Calculated properties

compound, space group, method, calculated band gap (including any spin-orbit correction) minus the self-trapped hole level depth [eV]
β-strontium carbodiimide, -, "derived from HSE06, and from the study of self-trapping (r2SCAN, with the carrier's self-interaction removed), with any spin-orbit correction", 3.22
trigonal MgCd2O3, P-3m1, "derived from HSE06, and from the study of self-trapping (r2SCAN, with the carrier's self-interaction removed), with any spin-orbit correction", 1.30